Simulation summary

When Ni4MgO8 (space group R-3m, no. 166) is calculated with Boltzmann equation in the hybrid HSE06, the share of the lattice thermal conductivity that is tunnelling between modes at 300 K by the Boltzmann equation in HSE06 is 1.00 % and the mean width of the phonons, as a share of their frequency, at 300 K by the Boltzmann equation in HSE06 is 0.70 %.
When MgAg2SiTe4 (space group I-42m, no. 121) is calculated with Boltzmann equation in the hybrid HSE06, the share of the lattice thermal conductivity that is tunnelling between modes at 300 K by the Boltzmann equation in HSE06 is 6.37 %, the ratio of the best direction's lattice thermal conductivity to the worst's at 300 K by the Boltzmann equation in HSE06 is 1.30, the lattice thermal conductivity in its worst direction at 300 K by the Boltzmann equation in HSE06 is 1.17 W/(m K), the mean width of the phonons, as a share of their frequency, in HSE06 at 300 K is 3.2 % and the mean lattice thermal conductivity at 300 K by the Boltzmann equation in HSE06 is 1.40 W/(m K).